DFT results

Formula  Space group  Method  Remark  Formation energy [eV per atom]
LuRh2PtB  P4/mmm  HSE  doubtful: it includes the strain energy of another functional's geometry  -1.07